Simulation summary

With r2SCAN, we obtain for Co4Si3 (Pnma) a largest atom-resolved magnetic moment of 1.14 Bohr magnetons, a saturation magnetization of 0.47 T, a magnitude of the spin polarisation P at the Fermi energy of 32 % and an energy advantage of parallel spin alignment over the best alternative arrangement of 26 meV per magnetic atom.
Calculations on Ba2ScCrN4 (P-1) with r2SCAN (remark: the magnetic order is undecided) yield a largest atom-resolved magnetic moment of 0.45 Bohr magnetons, a saturation magnetization of 0.04 T, a magnitude of the spin polarisation P at the Fermi energy of 96 % and an energy advantage of parallel spin alignment over the best alternative arrangement of 2 meV per magnetic atom.